Crystal, Space group, Case, Theory, Remark, Valence band maximum below the vacuum level [eV]
(0001)-oriented ScInTe₂ surface, "R-3m, No. 166", -, DFT (r2SCAN), -, 3.66
(010)-oriented Ga₃SiCN₃ surface, "Pm, No. 6", -, DFT (r2SCAN), -, 4.82
(11-20)-oriented CaYCuAs₂ surface, "P6₃mc, No. 186", -, DFT (r2SCAN), -, 4.12
(100)-oriented Sm₃NS₃ surface, "Pnma, No. 62", -, DFT (r2SCAN), 4f levels left out, 5.17
(110)-oriented AuIn₃O₆ surface, "P-1, No. 2", -, DFT (r2SCAN), -, 6.53
(10-10)-oriented 2H-CuScO₂ surface, -, -, DFT-PBEsol, -, 5.04
(110)-oriented KCuO surface, "I4/mmm, No. 139", -, r2SCAN+rVV10, -, 2.77
(010)-oriented Sn₄Se₃S surface, "Pmn2₁, No. 31", -, DFT (r2SCAN), -, 4.70
AuO, C2/m, (100) surface, DFT (r2SCAN), -, 5.44
ZnInON, Pca21, (010) surface, r2SCAN+rVV10, -, 5.76
(111)-oriented AgAuO₂ surface, "P2₁/c, No. 14", -, DFT (r2SCAN), -, 5.94
(001)-oriented CaFe2O4-type BaLa₂O₄ surface, -, -, r2SCAN+rVV10, -, 4.62
Ag2HgSnTe2S2, C2, (100) surface, r2SCAN+rVV10, -, 5.12
(10-2)-oriented SrGaTaO₅ surface, "C2/c, No. 15", -, DFT (r2SCAN), -, 6.86
(110)-oriented Be₂₆NiSe₂₇ surface, "F-43m, No. 216", -, DFT (r2SCAN), -, 6.14
(0001)-oriented KPbIO₆ surface, "P312, No. 149", -, DFT (r2SCAN), -, 5.66